Computed values

DFT-r2SCAN predicts that Mg3NbRh4 (Pmmm) has a formation energy of -0.58 eV per atom. DFT-r2SCAN predicts that FeNi5Cu2 (I4/mmm) has a resistivity times mean free path along worst axis of 9.80 ×10⁻¹⁶ Ω m² and a spin polarisation of current of 70 %.